First-principles data

Calculations on CaMg4Pd2 in P4_2/mnm, tetragonal with MACE-MPA-0 (machine-learned potential) yield a lowest optical-branch frequency at the BZ center (negative for an imaginary mode) of 51.93 cm-1. With EAM (force field), we obtain for Pt7Ag5 in P2/m a lowest optical-branch frequency at the BZ center (negative for an imaginary mode) of 68.60 cm-1. With MACE-MPA-0 (machine-learned potential), we obtain for Hf2NbGe in P4/mmm, tetragonal a lowest optical-branch frequency at the BZ center (negative for an imaginary mode) of 73.08 cm-1. With DFT-PBEsol, we obtain for Sr2ZrSnO6 in P2_1/c, monoclinic a lowest optical-branch frequency at the BZ center (negative for an imaginary mode) of 93.08 cm-1. Calculations on Ti2VMoC4 in R3m with MACE-MPA-0 (machine-learned potential) yield a lowest optical-branch frequency at the BZ center (negative for an imaginary mode) of 105.2 cm-1. With MACE-MPA-0 (machine-learned potential), we obtain for TiNb2Ge6 in C222, orthorhombic a lowest optical-branch frequency at the BZ center (negative for an imaginary mode) of 114.2 cm-1. With PET-OMat-S (machine-learned potential), we obtain for ScCo2BSi in I4mm, tetragonal a lowest optical-branch frequency at the BZ center (negative for an imaginary mode) of 199.2 cm-1. With DFT-PBEsol, we obtain for Hf5Zn in P4/mmm a lowest optical-branch frequency at the BZ center (negative for an imaginary mode) of 57.11 cm-1. Calculations on LaPd8In2 in P-1 with PET-OMat-S (machine-learned potential) yield a lowest optical-branch frequency at the BZ center (negative for an imaginary mode) of 56.17 cm-1. Calculations on Pd2AuIn2 in P4/mbm, tetragonal with DFT-PBEsol yield a lowest optical-branch frequency at the BZ center (negative for an imaginary mode) of 11.99 cm-1. With MACE-MPA-0 (machine-learned potential), we obtain for In3SbS6 in P21/m a lowest optical-branch frequency at the BZ center (negative for an imaginary mode) of 15.66 cm-1. With EAM (force field), we obtain for PdNi4Cu4 in I4/mmm, tetragonal a lowest optical-branch frequency at the BZ center (negative for an imaginary mode) of 132.9 cm-1.